{"compound": "InSb(P2O7)2", "space_group": "Pna21", "system": "(001) surface, ending in 2 O over O, from the bulk band edges", "method": "DFT-r2SCAN", "electron affinity (EA) [eV]": 5.98}
{"compound": "Mg4NiPt3", "space_group": "I4/mmm", "system": "(001) surface, ending in half a plane of Pt over 2 Mg", "method": "DFT-r2SCAN", "surface formation energy [J/m^2]": 1.81}
{"compound": "ordered CdSiAs0.5P1.5", "space_group": "C2", "system": "P vacancy defect (VP), on the 4c site with fractional coordinates (0.25, 0.24, 0.3)", "method": "r2SCAN with HSE06 band edges", "remark": "further charges may be stable", "number of unpaired electrons per defect of charge +3": 0.00, "number of unpaired electrons per defect of charge +1": 0.00, "number of unpaired electrons per defect of charge 0": 1, "number of unpaired electrons per defect of charge -1": 0.00}
{"compound": "ZnLa2BaS5", "space_group": "I4/mcm", "system": "Zr substitutional on La (ZrLa), optimal growth conditions for forming the defect", "method": "r2SCAN with HSE06 band edges", "remark": "further charges may be stable", "defect formation energy with EF halfway between the VBM and CBM [eV]": 0.73}
{"compound": "MgTa2O6", "space_group": "Pbcn", "system": "Ti on Ta's site", "method": "r2SCAN with HSE06 band edges", "number of unpaired electrons per defect of charge +3": 0.00, "number of unpaired electrons per defect of charge +2": 1, "number of unpaired electrons per defect of charge +1": 0.00, "number of unpaired electrons per defect of charge 0": 1, "number of unpaired electrons per defect of charge -1": 0.00, "number of unpaired electrons per defect of charge -2": 1}
{"compound": "TbLiSe2 (0001)", "space_group": "R-3m", "system": "outermost layer half a plane of Li, subsurface Se, from the bulk band edges", "method": "DFT-HSE06", "remark": "4f levels left out", "E_vac − E_VBM [eV]": 4.92}
{"compound": "Ruddlesden–Popper Sr3Ti2O7", "space_group": "I4/mmm", "system": "(110) surface, ending in half a plane of O over Sr3Ti2O3", "method": "DFT-r2SCAN", "isotropic part of the surface stress tensor (positive for tension) [N/m]": 0.6}
{"compound": "La3VO8H3 (1 2 1)", "space_group": "P2_1/m", "system": "outermost layer H (out of VO2H), subsurface O (out of O2H), OH (out of O2H), 4 O, VO2 (out of VO2H) and 3 La, from the bulk band edges", "method": "DFT-HSE06", "electron affinity (EA) [eV]": 1.32}